Simulation summary

* Al2SeSCl2 (space group #6): r2SCAN+D3(BJ) E_form -1.44 eV atom⁻¹
* BaCrSe3 (space group Pm-3m): DFT (PBEsol) (remark: not the ground state) lowest ω_opt(Γ) (< 0 if imaginary) -137.1 1/cm
* Ir3Fe3Cu2 (space group #65): PET-OMat-S (machine-learned potential) polycrystalline shear modulus in the Voigt-Reuss-Hill approximation 87.57 GPa, E_Hill 227.3 GPa, ν_VRH 0.298, longitudinal wave velocity of the polycrystalline aggregate 4.665 km/s, transverse acoustic velocity vT in polycrystalline form 2.502 km/s, Debye temperature derived from elastic moduli 354.4 K
* Cs2H2SSe (space group #2), P-1 atomic arrangement with 0% mixed pairs: DFT (PBEsol) mass per unit volume 3.378 g/cc, avg. NN distance rNN 2.010 Å, length of lattice vector a 7.263 Å, lattice parameter b 7.278 Å, lattice constant c 7.807 Å
* α-elemental boron, +1.6% (11-20) biaxial strain: DFT-LDA average electron effective mass 0.70 mₑ [lab value: unstrained B (β-rhombohedral, R-3m): electron mass 4.5 m_e]
* MoWO6 (space group #99): DFT (PBEsol) (remark: without LO-TO splitting) highest-frequency Γ mode without LO–TO splitting 1009 1/cm
* FeRu7 (space group #225): SOGGA density of states within about 0.2 eV of the Fermi energy 1.088 states/eV per atom, spin polarisation near the Fermi level -13.05 %, maximum site-projected spin moment 1.548 μB
* InGa3P3As (space group R3m): SCAN (remark: doubtful: it includes the strain energy of another functional's geometry) E_form -0.36 eV atom⁻¹